Computed values

α-quartz SiO2 (P3221), Cu-Al pair (Cu_i–Al_Si), charge +1, spin 1/2, about C1 symmetry, nucleus: O with 2 Si at 1.63 to 1.66 Å, 2.4 Å from the atom with the most spin | HSE06 | atomic p spin population ρ_p (PAW sphere): 0.014 electrons
β-Si3N4 (P63/m), P on Si's site next to interstitial O, charge 0, spin 1/2, about Cs symmetry, nucleus: N with 3 Si at 1.74 to 1.75 Å, 2.8 Å from the atom with the most spin, mean of 2 alike | HSE06 | atomic p spin population ρ_p (PAW sphere): 0.045 electrons
monoclinic HfO2 (P21/c), interstitial Cu, charge 0, spin 1/2, about C1 symmetry, nucleus: O with 4 Hf at 2.09 to 2.30 Å and 1 Cu at 2.20 Å, 2.2 Å from the atom with the most spin | HSE06 (remark: this charge is never the stable one) | atomic p spin population ρ_p (PAW sphere): 0.047 electrons
ordered Hf0.5Zr0.5O2 (Pc), interstitial H, polar orthorhombic phase, Hf and Zr in alternate (001) planes, charge 0, spin 1/2, about C1 symmetry, nucleus: O with 1 H at 1.01 Å, 2 Hf at 2.14 to 2.31 Å and 1 Zr at 2.27 Å, 3.39 Å from the atom with the most spin | HSE06 (remark: this charge is never the stable one) | atomic p spin population ρ_p (PAW sphere): 0.049 electrons
alpha-Al2O3, interstitial Fe, charge -1, spin 1/2, about C1 symmetry, nucleus: O with 4 Al at 1.87 to 1.98 Å, 2.53 Å from the atom with the most spin | HSE06 (remark: this charge is never the stable one) | atomic p spin population ρ_p (PAW sphere): 0.011 electrons
ZnO, vacancy-Si pair (Vac_Zn–Si_Zn), charge +2, spin 1, about Cs symmetry, nucleus: O with 4 Zn at 1.95 to 1.99 Å, 3.02 Å from the atom with the most spin, mean of 2 alike | HSE06 | atomic p spin population ρ_p (PAW sphere): 0.032 electrons
monoclinic Ga2O3, vacancy-F pair (Vac_Ga–F_O), charge -1, spin 1/2, on the Ga site with 4 O at a mean 1.84 Å and the O site with 3 Ga at a mean 1.91 Å, about Cs symmetry, nucleus: O with 2 Ga at 1.97 to 1.98 Å, with the most spin | HSE06 | atomic p spin population ρ_p (PAW sphere): 0.733 electrons
ZnGaInO4 (P2/m), O-site S, Ga and Zn ordered in rows, charge +1, spin 1/2, on the O site with 2 Ga and 2 Zn at a mean 2.03 Å, about Cs symmetry, nucleus: O with 1 Ga at 1.87 Å and 2 Zn at 1.99 to 2.00 Å, 2.78 Å from the atom with the most spin, mean of 2 alike | HSE06 (remark: this charge is never the stable one) | atomic p spin population ρ_p (PAW sphere): 0.082 electrons